At the r2SCAN level, an H atom (of a hydroxyl; nearest O at 0.972 and 2.11 Å; its O has Ga at 2.04 Å (which has 5 O), Zn at 2.17 Å (6 O), In at 2.36 Å (5 O)) at interstitial H (charge +1; as a hydroxyl; nearest metals Ga at 2.5 Å, In at 2.5 Å, Ga at 2.8 Å, Zn at 2.9 Å and In at 2.9 Å) in amorphous 2:1:3 indium-gallium-zinc oxide (remark: such values missed their lab check, which had only other elements; a learned potential made the glass) shows a nuclear quadrupole coupling constant C_Q of ²H of 0.276 MHz and a quadrupolar asymmetry of 0.07. At the LAK on r2SCAN geometries level, an H atom (of a hydroxyl; nearest O at 0.974 and 1.82 Å; its O has Zn at 1.95 Å (which has 4 O), Zn at 2.02 Å (4 O), Zn at 2.30 Å (5 O)) at interstitial H (charge -1; as a hydroxyl; nearest metals Zn at 2.6 Å, Zn at 2.6 Å, Zn at 2.6 Å, Ga at 2.7 Å and Zn at 2.7 Å) in amorphous In-Ga-Zn oxide (In:Ga:Zn = 1:3:6) (remark: such values missed their lab check, which had only other elements; a learned potential made the glass; metals trap two of the electrons, and in HSE06 such forms are almost never as stable as charge +1; includes a lasting rearrangement of the glass) shows a nuclear quadrupole coupling constant C_Q of ²H of 0.258 MHz and a quadrupolar asymmetry of 0.06. At the r2SCAN level, an H atom (of a hydroxyl; nearest O at 0.988 and 1.76 Å; its O has Zn at 2.04 Å (which has 5 O), Zn at 2.10 Å (4 O), Zn at 2.15 Å (4 O), In at 2.63 Å (4 O)) at interstitial H (charge -1; as a hydroxyl; nearest metals Zn at 2.3 Å, Zn at 2.4 Å, Zn at 2.5 Å, Zn at 2.5 Å and Zn at 2.5 Å) in amorphous In-Zn oxide (In:Zn = 1:3) (remark: such values missed their lab check, which had only other elements; a learned potential made the glass; it may ionize in a larger cell; metals trap two of the electrons, and in HSE06 such forms are almost never as stable as charge +1) shows a nuclear quadrupole coupling constant C_Q of ²H of 0.233 MHz and a quadrupolar asymmetry of 0.03. According to r2SCAN, an H atom (neighbours Ga at 1.54 Å (which has 3 O), Zn at 2.16 Å (4 O); nearest O at 2.37 and 2.79 Å) at interstitial H (charge -1; as H on metal; nearest metals Ga at 1.5 Å, Zn at 2.2 Å, Ga at 2.7 Å, Ga at 3.2 Å and Zn at 3.7 Å) in amorphous ternary oxide containing gallium and zinc in a mole ratio of 2 to 1 (remark: such values missed their lab check, which had only other elements; a learned potential made the glass; usually not the lowest form at this charge) has a nuclear quadrupole coupling constant C_Q of ²H of 0.080 MHz and a quadrupolar asymmetry of 0.10.